Within DFT (r2SCAN), K3Cu2VCl9 in P-3m1 is found to have an average vanadium spin moment with its induced spin polarisation included of 3 μ_B. Within DFT (r2SCAN), Mg14ZnMnO16 in Pmmm is found to have an average manganese spin moment with its induced spin polarisation included of 4.95 μ_B. Bi2CuPtO6 in P21/c was studied in r2SCAN+U, where its average copper spin moment with its induced spin polarisation included equals 1 μ_B. YAg2F6 in Immm was studied in DFT (r2SCAN), where its average silver spin moment with its induced spin polarisation included equals 0.50 μ_B. Ca2AlMoO6 in P21/c was studied in r2SCAN+U, where its average molybdenum spin moment with its induced spin polarisation included equals 1 μ_B. Ni4In in I4/m was studied in DFT (r2SCAN), where its average nickel spin moment with its induced spin polarisation included equals 0.39 μ_B. Within r2SCAN+U+rVV10, CoGa2Cl8 in C2/c is found to have an average cobalt spin moment with its induced spin polarisation included of 3 μ_B. Within r2SCAN+rVV10, Fr2NiVS4 in Fddd is found to have an average nickel spin moment with its induced spin polarisation included of 1 μ_B. Within DFT (r2SCAN), CaLa2Cu2O6 in I4/mmm is found to have an average copper spin moment with its induced spin polarisation included of 0.59 μ_B. Within r2SCAN+U+rVV10, RbCo2ScBr8 in C2/m is found to have an average cobalt spin moment with its induced spin polarisation included of 3 μ_B. Sr2CoPdO5 in Cmc21 was studied in DFT (r2SCAN), where its average cobalt spin moment with its induced spin polarisation included equals 2.85 μ_B. Within r2SCAN+U, NiTi2O5 in C2/c is found to have an average nickel spin moment with its induced spin polarisation included of 2 μ_B.